compound  symmetry  method  result
Ni4TiGeO8  F-43m, No. 216  r²SCAN+U  centroid of the Ni-projected phonon DOS 232 1/cm; centroid of the Ti-projected phonon DOS 367 1/cm; centroid of the Ge-projected phonon DOS 290 1/cm; centroid of the O-projected phonon DOS 461 1/cm
YZrO3  C2, No. 5  r2SCAN  centroid of the Y-projected phonon DOS 198 1/cm; centroid of the Zr-projected phonon DOS 199 1/cm; centroid of the O-projected phonon DOS 408 1/cm
cubic titanium trialuminide  -  r2SCAN  centroid of the Ti-projected phonon DOS 222 1/cm; centroid of the Al-projected phonon DOS 273 1/cm
PtSc6O12  R-3, No. 148  r2SCAN  average phonon frequency 362 1/cm; equivalent Debye temperature for the first phonon frequency moment 695 K; width of the widest forbidden frequency range between phonon bands 21 1/cm; ZPE 67.4 meV per atom; specific heat cv at 298 K 0.551 J g⁻¹ K⁻¹
Lu3AlO6  Cmc21  r2SCAN  centroid of the Lu-projected phonon DOS 139 1/cm; centroid of the Al-projected phonon DOS 482 1/cm; centroid of the O-projected phonon DOS 450 1/cm
Au2(SeO3)2(SeO4)  Cmc21  r²SCAN+rVV10  centroid of the Au-projected phonon DOS 151 1/cm; centroid of the Se-projected phonon DOS 270 1/cm; centroid of the O-projected phonon DOS 458 1/cm
beta-zinc oxalate  -  r2SCAN  centroid of the Zn-projected phonon DOS 155 1/cm; centroid of the C-projected phonon DOS 982 1/cm; centroid of the O-projected phonon DOS 536 1/cm
CsHg5Cl11  C2/m  r²SCAN+rVV10  centroid of the Cs-projected phonon DOS 58 1/cm; centroid of the Hg-projected phonon DOS 67 1/cm; centroid of the Cl-projected phonon DOS 162 1/cm
YSc3S6  P2_1/m, No. 11  r2SCAN  centroid of the Y-projected phonon DOS 143 1/cm; centroid of the Sc-projected phonon DOS 204 1/cm; centroid of the S-projected phonon DOS 241 1/cm
potassium calcium carbonate fluoride  P-6m2, No. 187  r2SCAN  centroid of the K-projected phonon DOS 134 1/cm; centroid of the Ca-projected phonon DOS 213 1/cm; centroid of the C-projected phonon DOS 1017 1/cm; centroid of the O-projected phonon DOS 481 1/cm; centroid of the F-projected phonon DOS 211 1/cm
PrCo(CN)6  P6_3/mmc, No. 194  r2SCAN  centroid of the Pr-projected phonon DOS 141 1/cm; centroid of the Co-projected phonon DOS 356 1/cm; centroid of the C-projected phonon DOS 743 1/cm; centroid of the N-projected phonon DOS 528 1/cm
SrSc(BO3)2  R-3, No. 148  r2SCAN  centroid of the Sr-projected phonon DOS 105 1/cm; centroid of the Sc-projected phonon DOS 207 1/cm; centroid of the B-projected phonon DOS 822 1/cm; centroid of the O-projected phonon DOS 434 1/cm
Sm3NiAlS7  P6_3, No. 173  r2SCAN  centroid of the Sm-projected phonon DOS 105 1/cm; centroid of the Ni-projected phonon DOS 148 1/cm; centroid of the Al-projected phonon DOS 343 1/cm; centroid of the S-projected phonon DOS 241 1/cm
BaGe2P2  P4_2mc, No. 105  r2SCAN  centroid of the Ba-projected phonon DOS 72 1/cm; centroid of the Ge-projected phonon DOS 185 1/cm; centroid of the P-projected phonon DOS 252 1/cm
potassium metaantimonate  Fd-3m, No. 227  r2SCAN  centroid of the K-projected phonon DOS 148 1/cm; centroid of the Sb-projected phonon DOS 242 1/cm; centroid of the O-projected phonon DOS 449 1/cm
Cu2ZnSnSe2S2  Fmm2  r2SCAN  average phonon frequency 169 1/cm; equivalent Debye temperature for the first phonon frequency moment 323 K; width of the widest forbidden frequency range between phonon bands 22 1/cm; ZPE 31.4 meV per atom; specific heat cv at 298 K 0.350 J g⁻¹ K⁻¹